Q: What does CCSD(T)//ωB97X-D3(BJ) give for gaseous HBr (name: hydrogen bromide)?
A: The vertical ionization energy is 11.56 eV.

Q: What does ωB97M-V//ωB97X-D3(BJ) give for gaseous In(SiH3)3 (name: tris(silyl)indium) (remark: not checked against measurements)?
A: The vertical ionization energy is 8.81 eV, the adiabatic ionization energy is 7.99 eV, the vertical electron affinity is 1.13 eV, the adiabatic electron affinity is 1.45 eV and the anion vertical detachment energy is 2.01 eV.